First-principles data

orthorhombic NdFeO$_3$
functional: r²SCAN+U
elastic shear modulus: 86 GPa
modulus of elasticity in tension: 222 GPa

Al$_{32}$AsP$_{31}$ in Pm
functional: DFT-r2SCAN
elastic shear modulus: 49 GPa
modulus of elasticity in tension: 123 GPa

Li2MgNi2 in R-3m
functional: DFT-PBEsol
elastic shear modulus: 24 GPa
modulus of elasticity in tension: 65 GPa

Hf$_7$N in P6$_3$/mmc
functional: DFT-PBEsol
elastic shear modulus: 63 GPa
modulus of elasticity in tension: 162 GPa

NbGaSi in Fdd2
functional: r²SCAN+rVV10
elastic shear modulus: 111 GPa
modulus of elasticity in tension: 271 GPa

Ca$_5$YGe$_3$ in Cccm
functional: DFT-r2SCAN
elastic shear modulus: 27 GPa
modulus of elasticity in tension: 67 GPa

TlSr$_4$O$_5$ in I4/m
functional: DFT-r2SCAN
elastic shear modulus: 51 GPa
modulus of elasticity in tension: 128 GPa

Cu$_3$HgTeI$_3$ in R3m
functional: DFT-r2SCAN
elastic shear modulus: 14 GPa
modulus of elasticity in tension: 36 GPa

Li$_8$SrPb$_3$Ge$_4$S$_{16}$ in I$\bar{4}$m2
functional: DFT-r2SCAN
elastic shear modulus: 23 GPa
modulus of elasticity in tension: 58 GPa

CdIn₃₀TcSe₄₀S₈ in P1, No. 1
functional: r²SCAN+rVV10
elastic shear modulus: 22 GPa
modulus of elasticity in tension: 55 GPa

Y$_2$Ge$_3$S$_3$Br$_3$ in P$\bar{3}$1m
functional: DFT-r2SCAN
elastic shear modulus: 8 GPa
modulus of elasticity in tension: 21 GPa

LiZnIn$_7$Te$_8$ in R3m
functional: r²SCAN+rVV10
elastic shear modulus: 14 GPa
modulus of elasticity in tension: 36 GPa